## In4GaYN6 (Cm, monoclinic)
PET-MAD-S 1.6 (machine-learned potential) results
E_f: -0.4 eV atom⁻¹

## Pb4SnS3Se2 (I4mm, tetragonal)
GGA-PBEsol results
E_f: -0.5 eV atom⁻¹

## PbHgI4 (R-3m)
PBE+rVV10L results
E_f: -0.7 eV atom⁻¹

## Ba2GdRu4Ge16 (I4/mmm, tetragonal)
PBE+U results
E_f: -0.2 eV atom⁻¹

## Ge2SbScSe5 (P3m1)
rev-vdW-DF2 results
E_f: -0.7 eV atom⁻¹

## Cr3Mn3Pt2 (P-6m2, hexagonal)
GGA-PBE results
remark: doubtful: it includes the strain energy of another functional's geometry
E_f: -0.1 eV atom⁻¹

## MgNiO2 (P3m1, trigonal)
GGA-PBE results
E_f: -1.7 eV atom⁻¹

## stishovite (silica) (P42/mnm, tetragonal)
r2SCAN meta-GGA results
remark: doubtful: it includes the strain energy of another functional's geometry
E_f: -2.9 eV atom⁻¹
experiment: formation enthalpy -874.4 kJ/mol, or -3.0207 eV/atom (stishovite, 298 K)

## ordered Mg0.25Hg0.75S (Amm2, orthorhombic)
PBE+D3(BJ) results
E_f: -0.6 eV atom⁻¹

## CuMnV2Te7 (C2)
GGA-PBEsol results
E_f: 0.0 eV atom⁻¹

## stannite-type Cu2HgSnS4
r2SCAN meta-GGA results
E_f: -0.4 eV atom⁻¹

## LiPb2ReO6 (Fm-3m)
GGA-PBEsol results
E_f: -1.6 eV atom⁻¹

## Re3Fe3Pt2 (Amm2, orthorhombic)
GGA-PBEsol results
E_f: -0.1 eV atom⁻¹

## ordered MgS0.6Se0.4 (R3m, rhombohedral)
PET-OMat-S (machine-learned potential) results
E_f: -1.3 eV atom⁻¹

## Zr2Ag (I4/mmm, tetragonal)
PET-OMat-S (machine-learned potential) results
E_f: -0.1 eV atom⁻¹

## Pd2Ge (P63/mmc)
GGA-PBEsol results
E_f: -0.4 eV atom⁻¹

## ordered Hf0.25Zr0.75Se2 (C222, orthorhombic)
r2SCAN meta-GGA results
E_f: -1.4 eV atom⁻¹

## TaWMoP3 (R3)
GGA-PBE results
E_f: -0.7 eV atom⁻¹

## AlBNSb (P3m1, trigonal)
r2SCAN meta-GGA results
remark: doubtful: it includes the strain energy of another functional's geometry
E_f: 0.2 eV atom⁻¹

## FeCo3Si2O8 (Imma)
PBE+U results
E_f: -2.1 eV atom⁻¹

## AgAuO (Cmme, orthorhombic)
GGA-PBE results
remark: doubtful: it includes the strain energy of another functional's geometry
E_f: 0.0 eV atom⁻¹

## CaF2-type nickel disilicide
DFT-LDA results
E_f: -0.5 eV atom⁻¹
experiment: formation enthalpy -86.5 kJ/mol (298 K)

## CaLa4HgSe8 (I-4, tetragonal)
GGA-PBE results
E_f: -1.7 eV atom⁻¹

## CuCdS2 (C2/m)
PET-OMAD-S (machine-learned potential) results
E_f: -0.3 eV atom⁻¹

## ordered Mo0.5W0.5N (P3m1, trigonal)
GGA-PBE results
E_f: -0.3 eV atom⁻¹

## Ba2TiTaO6 (P4/mmm, tetragonal)
GGA-PBE results
E_f: -3.0 eV atom⁻¹

## W2MoTaS8 (P-6m2, hexagonal)
rev-vdW-DF2 results
remark: doubtful: it includes the strain energy of another functional's geometry
E_f: -1.0 eV atom⁻¹

## Co2PdMn (P21/m, monoclinic)
MACE-MPA-0 (machine-learned potential) results
E_f: 0.1 eV atom⁻¹

## Tl3SbS3 (R3m)
PET-MAD-S 1.6 (machine-learned potential) results
E_f: -0.5 eV atom⁻¹

## LiBSTe (Pmm2)
GGA-PBEsol results
E_f: -0.3 eV atom⁻¹

## In2Al2P3As (Amm2, orthorhombic)
PET-OMat-S (machine-learned potential) results
E_f: -0.4 eV atom⁻¹

## In3AlB2P6 (Cm, monoclinic)
PET-MAD-S 1.6 (machine-learned potential) results
E_f: -0.1 eV atom⁻¹